formula & space group & case & functional & near-Fermi-level density of states (DOS, window half-width ≈ 0.4 eV) [states/eV per atom] \\
\hline
Mo2Si3C5 & Cm & neutral Si vacancy (site 1 of 2), 30-atom cell & optB88-vdW & 0.398 \\